DFT results

DFT-r2SCAN predicts that Ag$_4$VMn$_3$O$_8$ in P2/m has a magnetic moment of 0.9 μ_B/atom.